crystal	space group	case	method	surface energy [J/m2]
La3Al	Pm-3m	(111) surface	r2SCAN+rVV10	0.95